Task: estimate the PBEsol on HSE06 geometries result for a Sr-on-Zr substitution adjacent to a Ge-on-Zr substitution (SrZr–GeZr) in baddeleyite (zirconia) (charge -1, spin 1/2, about C1 symmetry, nucleus: Zr with 7 O at 2.00 to 2.36 Å, 2.15 Å from the atom with the most spin) (remark: this charge is never the stable one).
Answer: quadrupole coupling eQVzz/h of ⁹¹Zr -43.4 MHz and net spin on the atom (in its Voronoi cell) -0.011 electrons